Zr4OsRu3Fe4Sn4 [P-43m] / AM05 (remark: doubtful: it includes the strain energy of another functional's geometry) / energy of mixing from ZrRuFeSn and ZrOsFeSn in the P-43m structure: 0.610 meV/atom